{"compound": "WMo3O12", "space_group": "Pm", "system": "+2.4% strain along the [100] axis, no transverse cell relaxation", "method": "rev-vdW-DF2", "electron effective mass [m_e]": 1.16}
{"compound": "TiSnS2Se2", "space_group": "Cm", "system": "-3.6% strain along the [100] axis, no transverse cell relaxation", "method": "DFT-PBE", "energy relative to the unstrained cell [meV/atom]": 6.858, "uniaxial stress, positive in tension [GPa]": -2.461}
{"compound": "Ga2Se2Te", "system": "free-standing 2D crystal", "method": "DFT-PBEsol", "mean distance to the nearest neighbour [Å]": 2.602, "height between the outermost atoms [Å]": 6.356, "lattice constant a [Å]": 3.720, "mean distance from the Ga site to its 6 nearest neighbours [Å]": 2.678}
{"compound": "GeTe (germanium telluride)", "system": "free-standing 2D crystal", "method": "MACE-MPA-0 (machine-learned potential)", "remark": "doubtful: it relaxed to a cell whose proportions differ from the given one's by over 8%", "mean in-plane Young's modulus of the sheet [N/m]": 23.35}
{"compound": "CdZn5O6", "space_group": "Cm", "method": "BLYP", "formation energy [eV/atom]": -1.51}
{"compound": "cubic perovskite barium titanate", "method": "hybrid DFT (HSE06)", "computed band gap [eV]": 2.99, "expt.": "band gap 3.41 eV (thermal gap from high-temperature equilibrium conductivity (above 600 C), conductivity minimum vs PO2)"}
{"compound": "TlCuO", "space_group": "Pmmm", "method": "DFT (LDA)", "density [g/cm³]": 8.953, "mean distance to the nearest neighbour [Å]": 2.086, "lattice constant a [Å]": 3.526, "lattice constant b [Å]": 3.828, "lattice constant c [Å]": 3.902, "mean distance from the Tl site to its 2 nearest neighbours [Å]": 2.733}
{"compound": "Ga5P4As", "space_group": "R3m", "system": "uniaxially strained by +1.6% along [1-100]", "method": "GFN1-xTB (tight binding)", "volume [Å³/atom]": 23.0}
{"compound": "Mn2SbNbO6", "space_group": "Cmcm", "method": "PBE+U", "largest spin moment on one atom [μB]": 4.590}
{"compound": "CdHgBr4", "space_group": "P-4m2", "system": "+2% biaxial strain in the (001) plane, other dimensions held", "method": "PBE+D3(BJ)", "remark": "without LO-TO splitting", "highest zone-center phonon [cm-1]": 181}
{"compound": "BaMnIn4O8", "space_group": "Imm2", "method": "DFT (r2SCAN)", "largest spin moment on one atom [μB]": 4.590}
{"compound": "MnAu2", "space_group": "I4/mmm", "system": "(001) in-plane biaxial strain of +2.4%, no out-of-plane cell relaxation", "method": "rSCAN", "density of states within about 0.2 eV of the Fermi level [states/eV per atom]": 0.356, "mean Fermi velocity [10⁵ m/s]": 8.225, "spin polarisation near the Fermi level [%]": -22.35, "largest spin moment on one atom [μB]": 4.171, "energy relative to the unstrained cell [meV/atom]": 13.54, "mean in-plane stress, positive in tension [GPa]": 5.406, "expt.": "unstrained MnAu2 (CaC2 type, I4/mmm): ordered moment 3 μB (for Mn)"}
{"compound": "ZrVS2Se2", "space_group": "Pm", "system": "-1% uniaxial strain along [001]", "method": "PBE+D3(BJ)", "lattice constant a [Å]": 5.776, "lattice constant b [Å]": 3.482, "lattice constant c [Å]": 5.970, "density [g/cm³]": 5.036, "mean distance to the nearest neighbour [Å]": 2.457, "shortest distance from Se to its first shell of neighbours [Å]": 2.528}
{"compound": "Ga5P2As3", "space_group": "Cm", "method": "DFT (LDA)", "volume [Å³/atom]": 21.4}
{"compound": "rock salt cadmium telluride", "space_group": "Fm-3m", "system": "constrained to the HgTe lattice", "method": "DFT (r2SCAN)", "elastic constant C44 [GPa]": 19.41, "Poisson's ratio (Hill average)": 0.316, "longitudinal speed of sound in a polycrystal [km/s]": 3.429, "transverse speed of sound in a polycrystal [km/s]": 1.778, "elastic Debye temperature [K]": 194.4, "expt.": "unstrained CdTe (F-43m): Debye temperature 160.8 K (from elastic constants, limit T to 0 K); unstrained CdTe (zincblende, F-43m): Poisson's ratio 0.41, longitudinal speed of sound 3.35 km/s, transverse speed of sound 1.7 km/s (300 K)"}
{"compound": "AuIn", "space_group": "P4/mmm", "method": "DFT-PBEsol", "density of states within about 0.2 eV of the Fermi level [states/eV per atom]": 0.261, "mean Fermi velocity [10⁵ m/s]": 13.23}
{"compound": "MgSiSb2", "space_group": "R-3m", "method": "revPBE", "density of states within about 0.2 eV of the Fermi level [states/eV per atom]": 0.549, "mean Fermi velocity [10⁵ m/s]": 6.963}
{"compound": "YSc2InN4", "space_group": "I-4m2", "system": "+2.25% biaxial strain in the (001) plane, other dimensions held", "method": "DFT-PBEsol", "remark": "doubtful", "energy relative to the unstrained cell [meV/atom]": 15.64}
{"compound": "Hf2Nb2Mo2C5", "space_group": "Cm", "system": "-0.8% biaxial strain in the (001) plane", "method": "DFT (r2SCAN)", "longest distance from Nb to its first shell of neighbours [Å]": 2.287, "strain normal to the (001) plane [%]": 0.495}
{"compound": "Ge9Si", "space_group": "I-4m2", "system": "+1.2% isotropic strain within the (001) plane", "method": "hybrid DFT (HSE06)", "computed band gap [eV]": 0.73}
{"compound": "cuprite cuprous oxide", "system": "(111) in-plane biaxial strain of +3%, no out-of-plane cell relaxation", "method": "DFT-PBE", "remark": "doubtful", "energy relative to the unstrained cell [meV/atom]": 15.99}
{"compound": "rock salt zirconium carbide", "method": "DFT (LDA)", "transverse speed of sound in a polycrystal [km/s]": 5.084, "elastic Debye temperature [K]": 719.9, "expt.": "Debye temperature 690 K (NaCl type, from elastic constants)"}
{"compound": "Fe6Al2C", "space_group": "P4/mmm", "method": "MACE-MPA-0 (machine-learned potential)", "volume [Å³/atom]": 11.0}
{"compound": "KHgCl3", "space_group": "Pm-3m", "method": "DFT-PBE", "longitudinal speed of sound in a polycrystal [km/s]": 3.288, "transverse speed of sound in a polycrystal [km/s]": 1.524, "elastic Debye temperature [K]": 163.7}
{"compound": "GaAl5P6", "space_group": "P3m1", "method": "DFT-PBE", "remark": "without LO-TO splitting", "highest zone-center phonon [cm-1]": 469}
{"compound": "InGaP2", "space_group": "P3m1", "system": "P3m1 configuration, 50% heteroatomic pairs", "method": "GFN1-xTB (tight binding)", "energy relative to the P3m1 order with 25% unlike pairs [meV/atom]": -26.73}
{"compound": "Cs2TaNbO6", "space_group": "Fm-3m", "method": "DFT-PBEsol", "formation energy [eV/atom]": -2.46}
{"compound": "Sn3SiO8", "space_group": "Cmmm", "system": "+3% biaxial strain in the (100) plane", "method": "GLLB-SC", "electron effective mass [m_e]": 0.24}
{"compound": "PbO (lead(II) oxide)", "system": "free-standing 2D crystal, +0.5% in-plane biaxial strain", "method": "AM05", "lowest optical phonon at the zone centre (negative if imaginary) [cm⁻¹]": 78.44}
{"compound": "S (sulfur)", "space_group": "Pbam", "method": "PET-OMat-S (machine-learned potential)", "remark": "doubtful: it includes the strain energy of another functional's geometry", "energy relative to the P3221 structure [meV/atom]": 301.3}
{"compound": "CoNiO2", "space_group": "P2/m", "system": "-1.2% biaxial strain in the (001) plane", "method": "rigid-ion Morse (force field)", "remark": "doubtful: it relaxed to a cell whose proportions differ from the given one's by over 8%", "volume [Å³/atom]": 9.2}
{"compound": "SiGe", "space_group": "R-3m", "system": "constrained to the SiSn lattice", "method": "GFN1-xTB (tight binding)", "shear modulus (Hill average) [GPa]": 27.22, "Young's modulus (Hill average) [GPa]": 70.43, "elastic constant C11 [GPa]": 93.02, "elastic constant C12 [GPa]": 39.09, "elastic constant C13 [GPa]": 37.89, "elastic constant C33 [GPa]": 96.53}